{"compound": "triclinic Ag3BiTe4(1-11) slab", "space_group": "P-1", "method": "r2SCAN+rVV10", "surface energy [J/m²]": 0.40}
{"compound": "tetragonal W5Si3", "space_group": "I4/mcm", "method": "r²SCAN", "minimum anti-site pair energy [eV]": 2.07}